PBEsol + Landauer transport run on interstitial C at the asymmetric 52.2° grain boundary (3 -4 0)/(2 -11 10) (Σ75) in bcc W, site ranked 70 of 135 from the most stable by a learned potential, 0.66 solute atoms per nm² (remark: the same calculation in r2SCAN missed its lab check on pure metals' clean boundaries) finished: ΔRA relative to the clean boundary = 0.080 fΩ m², specific resistance (resistance × area) = 1.55 fΩ m², 1 − T̄ for electrons incident from the (3 -4 0) grain (T̄ = mean transmission probability) = 57.8 %, 1 − T̄ for electrons incident from the (2 -11 10) grain (T̄ = mean transmission probability) = 58.4 %, G/A (Landauer) = 0.3743 ×10¹⁵ S/m²
r2SCAN-D4//PBE0-D3(BJ) run on gas-phase reaction Al(CH3)2Cl → Al(CH2)Cl + CH4 (remark: the same calculation in ωB97M-V missed its lab check on main-group barriers) finished: Eyring activation enthalpy at 298 K (single step) = 317.6 kJ/mol
harmonic transition-state theory on rev-vdW-DF2 run on surface decomposition of CNH2* to CNH* + H* on the Al termination of θ-CuAl2(001) (remark: this method missed its lab check on barriers) finished: log10 k_fwd (s⁻¹) at 200 °C = 2.6, log10 k_fwd (s⁻¹) at 300 °C = 4.4, log10 k_fwd (s⁻¹) at 400 °C = 5.7, 300 °C reverse rate constant per site at unit coverages, log10(k/s⁻¹) = 3.6
HSE06-D3(BJ)//r2SCAN+rVV10 run on otherwise saturated H/Si(110) surface, reaction GeH3SiH3(g) → GeH2SiH3* + H* (dissociative adsorption) at two bonded surface atoms (bare Si and bare Si), computational cell spanning 1.25 nm^2 (remark: not checked against measurements) finished: reactant Ead (negative for exothermic adsorption) = -0.69 eV, E_rxn of the product vs. separated reactants = -2.71 eV
r2SCAN+rVV10 run on a free-standing (001) film of 6 cation layers cut from polar orthorhombic (Pca21) ZrO2, polar axis c, in-plane lattice relaxed, with areas as cut, bare, faces named by its polarization as cut (remark: not checked against measurements; the film left that phase as it relaxed, and what it became depends on the search; the k-mesh can miss a band edge) finished: ionization energy at the positive polar face = 8.27 eV, E_vac − E_VBM at the negative polar surface = 8.26 eV, electron affinity (positive polarization face) = 3.66 eV, electron affinity (EA) on the face with negative polarisation charge = 3.65 eV, calculated energy band gap (counting any surface states) = 4.61 eV
ωB97M-V//ωB97X-D3(BJ) run on the gas-phase ion-pair formation e⁻ + ReOCl → ReCl⁺ + O⁻ + e⁻ (remark: not checked against measurements; includes a large, rough spin-orbit shift) finished: minimum energy thermochemically required for the reaction at 0 K = 13.06 eV
r2SCAN+rVV10 run on slab model of the monoclinic Hf0.5Zr0.5O2 (011) surface (P21/c, free-standing, 8 cation layers), alternating Hf/Zr layers, coverage of 1 H2O per 38 Å² surface cell on each side (remark: this method missed its lab check) finished: E_surf (mean of both faces, relative to the crystal and free H2O at 0 K) = 0.90 J m-2, ΔE per adsorbed H2O with respect to the clean film (negative when adsorption is favored) = -2.331 eV
DFT-HSE06 run on InGaZnO4 (P2/m), Al on Ga's site next to Zn on Ga's site, Ga and Zn ordered in rows, charge 0, spin 1/2, about Cs symmetry, nucleus: O with 1 Al at 1.84 Å and 2 Zn at 2.09 to 2.10 Å, with the most spin finished: ¹⁷O A_iso = -52.6 MHz, axial component of the ¹⁷O hyperfine tensor, (A∥ − A_iso)/2 = -118 MHz, ¹⁷O quadrupole coupling constant = -12.3 MHz, EFG asymmetry parameter η = 0.08, ∫(ρ↑ − ρ↓) dV over the atom's Voronoi cell = 0.763 electrons, s-orbital spin population in the atom's PAW sphere = 0.012 electrons
transition-state theory on HSE06-D3(BJ)//r2SCAN+rVV10 run on H-covered Si(001)-2×1, with one P atom just under the site, reaction H* + H* → H2(g) (recombinative desorption) at neighbouring atoms of two dimers in one row (Si-H and Si-H), 2.36 nm² cell (remark: r2SCAN+rVV10 missed its lab check on barriers; its electronic state is in doubt) finished: log10 k (k in s⁻¹) at 400 °C = 0.9, log10 k (k in s⁻¹) at 600 °C = 3.8, log10 k (k in s⁻¹) at 800 °C = 5.6, log10 k (k in s⁻¹) at 1000 °C = 6.9
DLPNO-CCSD(T)/CBS//B3LYP-D4 plus ωB97M-V/SMD solvation run on Si-H bond cleavage in Si(GeH3)(OH)2-H (a cluster model of SiGe) by F⁻ in aqueous solution, associative pathway, 3 additional explicit waters, etchant concentration 1 mol/L (remark: this method missed its lab check) finished: ΔG(separated reactants → reactant complex) at 25 °C = 20.9 kJ/mol, G(TS1) − G(separated reactants) for Si–F formation at 25 °C = 40.1 kJ/mol, G(first intermediate, adduct) − G(separated reactants) at 25 °C = 25.3 kJ/mol, ΔG(isolated reactants → transition state 2) for cleavage of the Si–H bond at 25 °C = 80.1 kJ/mol, relative free energy of the bond-cleaved second intermediate bearing a new group on its center (25 °C, sum of isolated reactants set to zero) = 63.7 kJ/mol, TS3 free energy referenced to the free reactants (H transfer, 25 °C) = 79.2 kJ/mol
HSE06 on r2SCAN+rVV10 geometries run on beryllium-doped zinc blende ZnO, 4.17 at.% on the cation sublattice, 0 GPa, Zn46Be2O48 quasirandom supercell, single configuration (remark: this method missed its lab check) finished: calculated energy band gap (counting any defect levels) = 2.57 eV
transition-state theory on ωB97M-V//r2SCAN+rVV10 run on amorphous Si3N4 with 4.3 NH2 and 4.3 NH per nm², Mo(CO)6 adsorbed on a full inhibitor layer of butanoic acid (bound by nPrCOOH + NH2* → C4H7O2* + NH3; 4.3 per nm²), 1.16 nm² cell (remark: not checked against measurements; one patch of a glass that a learned potential made; the slab has a lower form; with estimated vibrations) finished: Arrhenius parameter Ea of molecular desorption at 250 °C = 0.47 eV, log10(k_des/s⁻¹) for molecular desorption at 150 °C = 10.8, log10(k_des/s⁻¹) for molecular desorption at 250 °C = 11.9, log10(k_des/s⁻¹) for molecular desorption at 350 °C = 12.6